Simulation summary

Crystal  Space group  Theory  Remark  Result
B2Se2ClF  Amm2  HSE06+D3  -  average Cl nearest-neighbor distance 1.721 Å
Ba2SeS5  C2  r2SCAN meta-GGA  doubtful  average ε∞ 4.781; n∞ (orientational average) 2.187
FeNaO6Br  P312  MACE-MPA-0+D3(BJ) (machine-learned potential)  doubtful: it relaxed to a cell whose proportions differ from the given one's by over 8%  G_Hill 23.75 GPa; Young's modulus (Voigt–Reuss–Hill average) 63.11 GPa; elastic stiffness c11 144.4 GPa; elastic stiffness c12 70.62 GPa; elastic stiffness c13 40.01 GPa; elastic stiffness c33 53.64 GPa
NbW2Si6  Fmmm  optB88-vdW  -  density of states N(E) averaged over approximately EF ± 0.2 eV 0.277 states/eV per atom